| Crystal | Symmetry | Case | Method | Remark | N adsorption energy (RPBE) [eV] |
|---|---|---|---|---|---|
| (100)-oriented KCu2Ga3 surface | Cmcm | - | RPBE | relaxed again to a volume 9% larger than its try's | 0.38 |
| Cr2B3 | Cmcm | (131) surface | RPBE | - | -0.73 |
| (110)-oriented ZrMoMn surface | Cmcm | - | RPBE | - | -2.15 |
| (110)-oriented half-Heusler MgCuSb surface | - | - | RPBE | - | 0.93 |